Within DFT (LDA), the (110) surface of InZn$_2$AgS$_4$ [#121] is found to have a surface energy of 0.6 J m-2.
gamma-Li$_3$PS$_4$ was studied in r2SCAN+rVV10, where its theoretical direct gap E$_g$^dir equals 3.11 eV.
Within DFT-r2SCAN, the (100) surface of PtCaSi$_3$ [#107] is found to have a H adsorption energy (r2SCAN) of -0.40 eV.
Within r2SCAN+rVV10, the (0001) surface of CuBiP$_2$Te$_6$ [#148] is found to have a surface energy of 0.1 J m-2.